With r²SCAN, we obtain for rhombohedral Ac2AgPO2 (space group #160) a bulk modulus B0 of 91 GPa.
Calculations on trigonal BaCu2SnS4 (space group #152) with HSE yield an enthalpy of formation of -0.96 eV/atom.